Relaxed structures from a DFT study of interstitial O next to interstitial O in La2O3 (P-3m1)

They can include metastable forms, forms that only their symmetry keeps from distorting, and reference structures, such as a clean host or a free molecule. Many lattices were held, and may come from another functional. Learned potentials proposed many of the starting structures, and made any amorphous part.

A supercell with the defect (48 La and 74 O atoms, charge -1, net moment 1 μB), relaxed in HSE06:
122
Lattice="0 13.6321 0 11.8057 -6.816 0 0 -6.816 -12.254" pbc="T T T"
O 9.821 -10.246 -12.251
O 4.011 -6.8 -12.211
O 7.941 -6.775 -12.189
O 5.903 -3.406 -12.241
O 0.019 0.013 -12.238
O 3.938 -0.016 -12.242
O 11.673 0.018 -12.214
O 1.967 3.304 -12.168
O 5.938 3.35 -12.227
La 11.759 -11.39 -10.779
La 9.805 -7.92 -10.76
La 1.962 5.623 -10.799
La 5.903 -7.927 -10.742
La 3.943 -4.551 -10.749
La 7.865 -4.542 -10.738
La 1.965 -1.156 -10.728
La 5.911 -1.144 -10.732
La 9.826 -1.136 -10.741
La 0.029 2.241 -10.728
La 3.927 2.251 -10.733
La 7.838 2.279 -10.721
O 1.957 -5.724 -10.169
O 7.853 -9.086 -10.09
O 11.776 -9.084 -10.13
O 5.902 -5.663 -10.062
O 9.843 -5.659 -10.076
O 3.945 -2.275 -10.085
O 7.86 -2.27 -10.066
O 11.795 -2.292 -10.127
O 5.899 1.119 -10.051
O 9.782 1.123 -10.087
O 3.948 4.527 -10.128
O 1.973 1.092 -10.042
O 11.756 -11.402 -8.406
O 1.97 5.617 -8.396
O 5.882 -7.933 -8.325
O 9.776 -7.924 -8.349
O 3.898 -4.554 -8.299
O 7.86 -4.533 -8.284
O 1.95 -1.173 -8.29
O 5.91 -1.134 -8.279
O 9.851 -1.148 -8.319
O 0.009 2.265 -8.301
O 3.928 2.258 -8.293
O 7.859 2.286 -8.273
La 1.932 7.856 -7.765
La 11.714 -9.069 -7.727
La 9.83 -5.673 -7.651
La 3.965 -2.258 -7.659
La 9.831 1.117 -7.668
La 0.013 4.529 -7.667
La 3.935 4.518 -7.655
La 7.829 4.568 -7.655
La 5.888 -5.667 -7.64
La 7.882 -2.261 -7.628
La 1.955 1.101 -7.621
La 5.898 1.139 -7.627
O 1.474 -3.712 -6.495
O 11.725 -6.792 -6.18
O 7.942 -0.027 -6.16
O 1.959 3.471 -6.168
O 5.887 3.475 -6.179
O 0.034 6.776 -6.178
O 7.857 -6.814 -6.149
O 5.897 -3.444 -6.104
O 9.843 -3.387 -6.125
O 3.93 0.031 -6.149
O 9.865 3.447 -6.136
O 3.931 6.779 -6.119
O 2.488 -3.057 -5.713
La 9.875 -7.94 -4.623
La 7.868 -4.544 -4.609
La 11.748 -4.486 -4.62
La 9.835 -1.132 -4.614
La 3.948 2.234 -4.594
La 7.946 2.313 -4.642
La 1.986 5.69 -4.622
La 5.903 5.652 -4.614
La 0 9.096 -4.567
La 4.021 -4.579 -4.513
La 5.896 -1.075 -4.522
La 2.064 -1.008 -4.402
O 6.043 1.228 -4.066
O 9.835 -5.676 -3.958
O 7.888 -2.277 -3.963
O 9.867 1.135 -3.961
O 1.855 1.276 -3.979
O 3.933 4.532 -3.959
O 7.886 4.556 -3.973
O 0.004 4.572 -3.941
O 5.95 7.914 -3.919
O 1.986 7.978 -3.948
O 0.037 11.38 -3.937
O 4.022 -2.291 -3.813
O 3.948 -0.003 -3.048
O 7.885 -4.567 -2.178
O 9.864 -1.132 -2.158
O 3.945 2.33 -2.179
O 7.878 2.266 -2.185
O 1.976 5.702 -2.172
O 5.9 5.664 -2.173
O 9.816 5.674 -2.187
O 11.802 -4.533 -2.132
O 6.075 -1.186 -2.066
O 11.796 2.259 -2.144
O 3.968 9.09 -2.111
O 1.852 -1.188 -1.948
La 5.868 1.097 -1.59
La 9.853 -5.698 -1.514
La 7.949 -2.331 -1.495
La 3.995 -2.204 -1.472
La 2.013 1.143 -1.534
La 9.817 1.132 -1.502
La 7.854 4.523 -1.527
La 11.726 4.514 -1.484
La 0.03 4.552 -1.514
La 3.934 4.571 -1.511
La 5.935 7.936 -1.48
La 1.978 7.97 -1.499
O 2 3.415 -0.022
O 9.787 3.405 -0.025
O 7.827 6.799 -0.004
